{"formula": "F-covered GaN(0001) having three F atoms for each four uppermost Ga", "case": "ligand transfer F* + Hacac → acac* + HF, which hands acac to a top Ga atom (originally bonded to 3 N and 3 F), cell area 1.40 nm²", "xc": "ωB97M-V//r2SCAN+rVV10", "remark": "r2SCAN+rVV10 missed its lab check on barriers; a higher saddle may lie on the way; a more strongly bound state lies off this path; other bonds change too; the barrier may be largely the molecule's release from another site; the polar slab has an unscreened field", "effective activation energy E_a,eff (largest uphill climb from any state to a later one, desorption included) [eV]": 1.26}
{"formula": "outdiffusion of oxygen at the NiAl(100) surface with Al termination", "case": "1.5 O nm⁻², initial state: lowest-energy site 2.15–4.3 Å deep, final state: lowest-energy site ≤ 2.15 Å deep", "xc": "r2SCAN+rVV10 on rescaled rev-vdW-DF2 geometries", "remark": "not checked against measurements", "overall classical barrier height (ZPE excluded) [eV]": 0.08}
{"formula": "clean RuO2(110)", "case": "etch step *Ru + *OH + HF(g) → *Ru-F + H2O(g) (HF turning OH into H2O; once the site has reacted with 1 HF), cell area 1.18 nm²", "xc": "rev-vdW-DF2//r2SCAN+rVV10", "remark": "not checked against measurements; a better way to the gas may need less; its electronic state is in doubt; no saddle was found; r2SCAN+rVV10's magnetism here may be an artefact; the barrier from the intact adsorbed state is unknown", "effective activation energy E_a,eff (largest uphill climb from any state to a later one, desorption included) [eV]": 2.21}
{"formula": "outward migration of Cl at the γ-TiAl(110) surface with Al termination", "case": "indices of the four-atom cell, 1.5 Cl atoms/nm², from its most stable site 2.15 to 5 Å deep to that up to 2.15 Å deep", "xc": "rev-vdW-DF2", "remark": "not checked against measurements; metastable, as a structure with a displaced host atom lies lower; the saddle leads to a state with a displaced host atom", "overall classical barrier height (ZPE excluded) [eV]": 1.54, "ZPE correction to E_a [eV]": -0.03, "attempt frequency ν_0 (T = 300 °C) [s⁻¹]": 1.1e+13}
{"formula": "H-terminated Si(100)-(2×1) with one H per dimer atom", "case": "reaction Si-H* + Cu(hfac)(vtms) → Si-Cu(vtms)* + Hhfac (ligand exchange on a hydrogen-ended surface; vtms = vinyltrimethylsilane), simulation cell of area 1.18 nm²", "xc": "r2SCAN+rVV10", "remark": "not checked against measurements", "maximum rise in energy from any state to a later one on the full reaction and desorption profile [eV]": 1.61}
{"formula": "outward diffusion of H at the Ni-terminated δ-Ni2Si(100) surface", "case": "axes b < a < c, the most weakly bound atom of an adsorbed layer of 9.6 H atoms/nm² (5 per cell), with the others left on the surface, from its most stable site up to 2.15 Å deep to that on the surface", "xc": "rev-vdW-DF2", "remark": "not checked against measurements", "overall classical barrier height (ZPE excluded) [eV]": 0.38, "ZPE correction to E_a [eV]": 0.02, "attempt frequency ν_0 (T = 300 °C) [s⁻¹]": 7.6e+12}
{"formula": "a-HfO2 with an areal fluorine density of 6.7×10¹⁴ cm⁻²", "case": "ligand transfer F* + BBr3 → Br* + BFBr2, which hands Br to a top Hf atom (originally bonded to 5 F and 1 O), cell area 1.19 nm²", "xc": "HSE06-D3(BJ)//r2SCAN+rVV10", "remark": "r2SCAN+rVV10 missed its lab check on barriers; a more strongly bound state lies off this path; no saddle was found; one patch of a glass that a learned potential made; the surface is metastable, as it has a lower form", "effective activation energy E_a,eff (largest uphill climb from any state to a later one, desorption included) [eV]": 1.01}
{"formula": "amorphous SiO2 with an OH coverage of 4.1 nm⁻²", "case": "etch step (*O)2SiF2 + HF(g) + NH3(g) → (*O)SiF3 + *OH + NH3(g) (HF breaking the Si-O back bond, with NH3 as the proton's relay), one Si at the site coordinated before the step to F at 1.58 and 1.58 Å and O at 1.59 and 1.61 Å, 1.45 nm² simulation cell", "xc": "r2SCAN+rVV10", "remark": "this method missed its lab check on barriers; a barrierless path may exist; a better way to the gas may need less; a higher saddle may lie on the way; one patch of a glass that a learned potential made; one site of one small amorphous model; the reference surface relaxed to a lower form; the saddle covers only a later part of the step; the surface is metastable, as it has a lower form", "effective activation energy E_a,eff (largest uphill climb from any state to a later one, desorption included) [eV]": 1.68}
{"formula": "(0001) face of beta-Si3N4 carrying 6.0 NH2 and 6.0 NH groups per square nanometer", "case": "etch step (*N)2(*NH)Si(CH3) + HF(g) + H2O(g) → (*N)2SiF(CH3)···*NH2 + H2O(g) (HF adding across the Si-N back bond (to *NH), with H2O as the proton's relay), in-plane cell area of 1.50 nm²", "xc": "HSE06-D3(BJ)//r2SCAN+rVV10", "remark": "r2SCAN+rVV10 missed its lab check on barriers; a better way to the gas may need less; a proton is already shared or passed in the adsorbed state", "largest forward energy span between any two states of the reaction profile, including desorption [eV]": 1.99}
{"formula": "hydroxylated β-Ga2O3(010) surface (5.8 terminal OH nm⁻², 5.8 bridging OH nm⁻²)", "case": "reaction O-H* + MgCp2 → O-Mg(C5H5)* + CpH (first ligand exchange), surface supercell of 1.37 nm²", "xc": "rev-vdW-DF2//r2SCAN+rVV10", "remark": "r2SCAN+rVV10 missed its lab check on barriers; a higher saddle may lie on the way; the path ends above the lowest product, and the step's own rise may be far lower", "maximum uphill energy along the full pathway through desorption, from any state to any later one [eV]": 0.59}
{"formula": "Re(0001) with 1.0 O per nm² on its terrace", "case": "etch step *Re + *O → ReO(g) (the Re is an adatom, and takes O from the terrace), 1.05 nm² cell", "xc": "r2SCAN+rVV10", "remark": "not checked against measurements; the open-shell product is less sure", "effective activation energy E_a,eff (largest uphill climb from any state to a later one, desorption included) [eV]": 7.31}
{"formula": "F in-diffusion at the N-terminated ε-TaN(10-11) surface", "case": "fluorine coverage 1.2 nm⁻², from the most favorable site on the surface to the most favorable one at most 2.15 Å beneath it", "xc": "rev-vdW-DF2", "remark": "not checked against measurements; the saddle leads to a state with a displaced host atom", "overall classical barrier height (ZPE excluded) [eV]": 4.90}
{"formula": "HfF4 (amorphous)", "case": "ligand transfer F* + Al(C2H5)3 → C2H5* + AlF(C2H5)2, which hands C2H5 to a top Hf atom (originally bonded to 6 F), cell area 1.39 nm²", "xc": "RPBE//r2SCAN+rVV10", "remark": "r2SCAN+rVV10 missed its lab check on barriers; a higher saddle may lie on the way; a lower path may exist; a more strongly bound state lies off this path; one site of one small amorphous model", "effective activation energy E_a,eff (largest uphill climb from any state to a later one, desorption included) [eV]": 0.59}
{"formula": "inward transport of silicon atoms at the (111)-oriented platinum surface", "case": "silicon coverage 2.1 nm⁻², from the most favorable site on the surface to the most favorable one at most 2.15 Å beneath it", "xc": "r2SCAN+rVV10 on rescaled rev-vdW-DF2 geometries", "remark": "not checked against measurements; a lower route may have been missed; the saddle leads to a state with a displaced host atom", "overall classical barrier height (ZPE excluded) [eV]": 0.79}
{"formula": "hydroxylated hexagonal La2O3(0001) at a coverage of 10.0 OH per nm²", "case": "reaction OH* + AcOH → OAc* + H2O (surface group's replacement), surface supercell of 1.20 nm²", "xc": "rev-vdW-DF2//r2SCAN+rVV10", "remark": "not checked against measurements; no saddle was found; the product isn't quite the equation's", "maximum uphill energy along the full pathway through desorption, from any state to any later one [eV]": 0.41}
{"formula": "near-surface diffusion of F away from the bulk in Si/Ti-terminated TiSi(210)", "case": "axes b < c < a, 1.0 F atoms/nm², from its most stable site up to 2.15 Å deep to that on the surface", "xc": "r2SCAN+rVV10 on rescaled rev-vdW-DF2 geometries", "remark": "not checked against measurements; a host atom moved far off its site", "overall classical barrier height (ZPE excluded) [eV]": 0.39}
{"formula": "Si0.5Ge0.5(100)-(2×1), with one F on each dimer atom", "case": "etch step (*Ge)GeF3 + H(g) → *Ge• + GeHF3(g) (H• breaking the last Ge-Ge back bond; once the site has reacted with 2 F2), 1.22 nm² cell", "xc": "rev-vdW-DF2//r2SCAN+rVV10", "remark": "r2SCAN+rVV10 missed its lab check on barriers; its electronic state is in doubt; no saddle was found; one random arrangement of the alloy; semilocal DFT tends to lower or remove radicals' barriers", "effective activation energy E_a,eff (largest uphill climb from any state to a later one, desorption included) [eV]": 0.51}
{"formula": "B in-diffusion at θ-CuAl2(001) (Al termination)", "case": "1.4 B nm⁻², initial state: lowest-energy site ≤ 2.15 Å deep, final state: lowest-energy site 2.15–5 Å deep", "xc": "rev-vdW-DF2", "remark": "not checked against measurements", "overall classical barrier height (ZPE excluded) [eV]": 0.35, "ZPE correction to E_a [eV]": -0.02, "attempt frequency ν_0 (T = 300 °C) [s⁻¹]": 7.8e+12}
{"formula": "hydroxylated α-Al2O3(1-102), with 4.1 terminal OH and 4.1 bridging OH per nm²", "case": "etch step *Al + *OH + HF(g) + NH3(g) → *Al-F + H2O(g) + NH3(g) (HF turning OH into H2O, with NH3 as the proton's relay), 1.22 nm² cell", "xc": "r2SCAN+rVV10", "remark": "not checked against measurements; a barrierless path may exist; a better way to the gas may need less; a higher saddle may lie on the way; the saddle covers only a later part of the step", "largest forward energy span between any two states of the reaction profile, including desorption [eV]": 2.82}
{"formula": "outward diffusion of N at the W(110) surface", "case": "the most weakly bound atom of an adsorbed layer of 10.5 N atoms/nm² (6 per cell), with the others left on the surface, from its most stable site up to 2.15 Å deep to that on the surface", "xc": "r2SCAN+rVV10 on rescaled rev-vdW-DF2 geometries", "remark": "not checked against measurements; the saddle leads to a state with another adatom moved", "overall classical barrier height (ZPE excluded) [eV]": 1.29}
{"formula": "ScF3(100) at its fivefold site", "case": "ligand transfer F* + TiCl4 → Cl* + TiFCl3, which hands Cl to a top Sc atom (originally bonded to 5 F), 1.62 nm² cell", "xc": "RPBE//r2SCAN+rVV10", "remark": "r2SCAN+rVV10 missed its lab check on barriers; a higher saddle may lie on the way; a lower path may exist; a more strongly bound state lies off this path", "effective activation energy E_a,eff (largest uphill climb from any state to a later one, desorption included) [eV]": 0.57}
{"formula": "hydroxylated monoclinic ZrO2(-111) with 2.3 terminal OH, 2.3 bridging OH and 2.3 H2O per nm²", "case": "reaction O-H* + Hf(NEtMe)4 → O-Hf(NEtMe)3* + HNEtMe (first ligand exchange), surface supercell of 1.33 nm²", "xc": "RPBE//r2SCAN+rVV10", "remark": "r2SCAN+rVV10 missed its lab check on barriers; a higher saddle may lie on the way; the path ends above the lowest product, and the step's own rise may be far lower; the saddle covers only a later part of the step", "maximum uphill energy along the full pathway through desorption, from any state to any later one [eV]": 1.10}
{"formula": "(110) ZnF2", "case": "ligand transfer F* + SnCl4 → Cl* + SnFCl3, which hands Cl to a top Zn atom (originally bonded to 5 F), cell area 1.65 nm²", "xc": "r2SCAN+rVV10", "remark": "this method missed its lab check on barriers; a higher saddle may lie on the way; the product has a lower form", "effective activation energy E_a,eff (largest uphill climb from any state to a later one, desorption included) [eV]": 2.51}
{"formula": "F diffusing outward at the Mo(111) surface", "case": "subsurface (up to 2.15 Å deep) → surface, most stable site of each, for the weakest-bound F at 5.8 atoms/nm² (3/cell), others still adsorbed", "xc": "rev-vdW-DF2", "remark": "not checked against measurements; a lower route may have been missed", "overall classical barrier height (ZPE excluded) [eV]": 0.25, "ZPE correction to E_a [eV]": -0.02, "attempt frequency ν_0 (T = 300 °C) [s⁻¹]": 5.4e+12}
{"formula": "β-ZrF4(100) with one extra ZrF4 unit", "case": "ligand transfer F* + BCl3 → Cl* + BFCl2, which hands Cl to the added Zr atom (originally bonded to 6 F), cell area 1.54 nm²", "xc": "ωB97M-V//r2SCAN+rVV10", "remark": "r2SCAN+rVV10 missed its lab check on barriers; a more strongly bound state lies off this path", "effective activation energy E_a,eff (largest uphill climb from any state to a later one, desorption included) [eV]": 0.32}
{"formula": "H-covered 4H-SiC(000-1) with bilayer steps", "case": "reaction H(g) + H* → H2(g) (abstraction by a radical) at a surface Si atom at a step's edge, 2.62 nm² cell", "xc": "RPBE//r2SCAN+rVV10", "remark": "r2SCAN+rVV10 missed its lab check on barriers; no saddle was found", "maximum uphill energy along the full pathway through desorption, from any state to any later one [eV]": 0.00}
{"formula": "inward migration of P at the Si-terminated t-MoSi2(112) surface", "case": "phosphorus coverage 1.2 nm⁻², from the most favorable site on the surface to the most favorable one at most 2.15 Å beneath it", "xc": "RPBE on rescaled rev-vdW-DF2 geometries", "remark": "not checked against measurements; the saddle leads to a state with a displaced host atom", "overall classical barrier height (ZPE excluded) [eV]": 4.44}
{"formula": "F migration toward the interior of CoAl at its Al/Co-terminated (110) facet", "case": "the most weakly bound atom of an adsorbed layer of 10.3 F atoms/nm² (7 per cell), with the others left on the surface, from its most stable site on the surface to that 2.15 to 4.3 Å deep", "xc": "r2SCAN+rVV10 on rescaled rev-vdW-DF2 geometries", "remark": "not checked against measurements; the slab may have a lower magnetic state; magnetic, but relaxed without spin; metastable, as a structure with another adatom moved lies lower; the saddle leads to a state with another adatom moved", "overall classical barrier height (ZPE excluded) [eV]": 4.41}
{"formula": "inward diffusion of B at the Nb(110) surface", "case": "1.6 B atoms/nm², from its most stable site on the surface to that up to 2.15 Å deep", "xc": "r2SCAN+rVV10 on rescaled rev-vdW-DF2 geometries", "remark": "not checked against measurements", "overall classical barrier height (ZPE excluded) [eV]": 0.65}
{"formula": "amorphous InGaZnO4 with 6.9 OH/nm²", "case": "reaction O-Hf(C5H5)(NMe2)2* + H2O → O-Hf(C5H5)(NMe2)(OH)* + HNMe2 (co-reactant's ligand exchange; following O-H* + HfCp(NMe2)3 → O-Hf(C5H5)(NMe2)2* + HNMe2; the grafted Hf is bonded to two O of the surface), surface supercell of 1.16 nm²", "xc": "r2SCAN+rVV10", "remark": "this method missed its lab check on barriers; a higher saddle may lie on the way; a lower path may exist; one patch of a glass that a learned potential made; the path ends above the lowest product, and the step's own rise may be far lower; the saddle may be that of another motion", "maximum uphill energy along the full pathway through desorption, from any state to any later one [eV]": 1.81}